Calculated properties

Ti3MoNi2 in P4/mmm was studied in DFT-PBEsol, where its K_0 equals 173 GPa. ordered MgSnP0.5As1.5 in C2 was studied in PET-OMAD-S (machine-learned potential), where its K_0 equals 52 GPa. stannite-type copper zinc silicon sulfide was studied in vdW-DF2, where its K_0 equals 63 GPa. Sc3Zr3Ru3CuPt2 in Imm2 was studied in DFT-PBEsol, where its K_0 equals 164 GPa. Within PET-MAD-S 1.6 (machine-learned potential), the aluminum lead oxide AlPbO3 in P-31m is found to have a K_0 of 90 GPa. Within hybrid DFT (HSE06), Fr2AsIBr4 in I4mm is found to have a K_0 of 8 GPa. Within hybrid DFT (HSE06), SrRhGa in P4/nmm is found to have a K_0 of 37 GPa. SiGe4C in Cm was studied in DFT-PBEsol, where its K_0 equals 94 GPa. AgBiO3 in C2/m was studied in DFT (r2SCAN), where its K_0 equals 82 GPa. Pt2CuAl intermetallic in P4/mmm was studied in PET-OMAD-S (machine-learned potential), where its K_0 equals 199 GPa. TiTaSi2 in Immm was studied in DFT-PBEsol, where its K_0 equals 166 GPa. Within DFT (r2SCAN), the hafnium platinum silicide HfPtSi in Pnma is found to have a K_0 of 208 GPa. Within DFT-PBEsol, Ga4B2N4AsP in Cm is found to have a K_0 of 167 GPa. Within hybrid DFT (HSE06), TiNbZr4Zn6 in I4/mmm is found to have a K_0 of 117 GPa. ordered Ga0.25Al0.25In0.5Sb in Cm was studied in SevenNet-0 (machine-learned potential), where its K_0 equals 40 GPa. Hf4ZnC2S in P-6m2 was studied in DFT-PBEsol, where its K_0 equals 151 GPa. ordered Ta0.5Nb0.5C in P-6m2 was studied in MACE-MPA-0 (machine-learned potential), where its K_0 equals 285 GPa. ordered Cd0.5Zn0.5Ga2O4 in R3m was studied in PET-MAD-S 1.6 (machine-learned potential), where its K_0 equals 180 GPa. ordered Mo2Sn0.5Ge0.5C in P-6m2 was studied in PET-MAD-S 1.6 (machine-learned potential), where its K_0 equals 186 GPa. ordered Fe3Al0.5Ga0.5Ge2 in Immm was studied in SevenNet-l3i5 (machine-learned potential), where its K_0 equals 132 GPa. Within DFT-PBEsol, ordered VNi2Al0.5Ga2.5 in I4/mmm is found to have a K_0 of 172 GPa. Within MACE-MPA-0 (machine-learned potential), Bi2GeTe4 in C2/m is found to have a K_0 of 33 GPa. Li3Nb2VCo3Al3 in Imm2 was studied in DFT-PBEsol, where its K_0 equals 153 GPa. Mg3BeSTe3 in R3m was studied in hybrid DFT (HSE06), where its K_0 equals 47 GPa. Ga7P2As4Sb in R3m was studied in PET-OMAD-S (machine-learned potential), where its K_0 equals 64 GPa. LaRuCuB2 in I-4m2 was studied in PET-OMat-S (machine-learned potential), where its K_0 equals 122 GPa. LiTiZnGa intermetallic in Pmmm was studied in PET-MAD-S 1.6 (machine-learned potential), where its K_0 equals 81 GPa. Within SG4, the strontium thorium copper sulfide Sr2ThCu2S5 in C2/m is found to have a K_0 of 55 GPa. BaZnNiGa intermetallic in R3m was studied in MACE-MPA-0 (machine-learned potential), where its K_0 equals 48 GPa. LaGaOS2 in Pca21 was studied in SevenNet-l3i5 (machine-learned potential), where its K_0 equals 59 GPa. VTa3CN3 in P3m1 was studied in SevenNet-l3i5 (machine-learned potential), where its K_0 equals 327 GPa. Within DFT-PBEsol, BeCdSnSiP4 in I-4 is found to have a K_0 of 79 GPa.